Computed values

* monoclinic HfO2, Li_i–Ti_Hf center, q = 0, S = 1/2, approximately C1 symmetry: PBEsol on HSE06 geometries integrated spin density summed over all Hf sites 0.05 electrons, integrated spin density summed over all Li sites 0.04 electrons, integrated spin density summed over all O sites 0.10 electrons, integrated spin density summed over all Ti sites 0.81 electrons